DFT results

TPSS gives InGa2AsNSb (P1) a density of states within about 0.4 eV of the Fermi energy of 0.070 states/eV per atom. DFT-r2SCAN predicts that intermetallic Ta4Pd5Pt (Cmmm) has a density of states within about 0.4 eV of the Fermi energy of 0.632 states/eV per atom, a highest zone-center phonon frequency of the computed cell of 202.3 cm^-1 and a Ta2Pd3–Ta2Pt3 mixing energy (I4/mmm endmembers as reference) of -29.09 meV atom⁻¹. OFR2 predicts that tantalum germanide (TaGe) (Fdd2) has a density of states within about 0.4 eV of the Fermi energy of 0.793 states/eV per atom. GAM predicts that Zr4SiGe (Imma) has a density of states within about 0.4 eV of the Fermi energy of 0.691 states/eV per atom. optB88-vdW predicts that intermetallic Ti3NbPdPt (I4/mmm) has a density of states within about 0.4 eV of the Fermi energy of 1.213 states/eV per atom. DFT-r2SCAN gives zirconium titanium tantalum silicide (ZrTiTa2Si2) (P4mm) a density of states within about 0.4 eV of the Fermi energy of 0.453 states/eV per atom, a highest zone-center phonon frequency of the computed cell of 389.9 cm^-1 and a ZrTaSi–TiTaSi mixing energy (P4/nmm endmembers as reference) of 14.63 meV atom⁻¹. DFT-HSE06 predicts that intermetallic BaAg2Sn2 (Fmmm) has a density of states within about 0.4 eV of the Fermi energy of 0.334 states/eV per atom. DFT-HSE06 gives intermetallic Hf2TiRh9 (P-3m1) a density of states within about 0.4 eV of the Fermi energy of 0.570 states/eV per atom, an arithmetic mean of the Voigt and Reuss shear moduli of 141.3 GPa, a modulus of elasticity (Hill average) of 356.7 GPa, an elastic constant C11 of 460.3 GPa, an elastic constant C12 of 156.3 GPa and an elastic constant C13 of 132.7 GPa.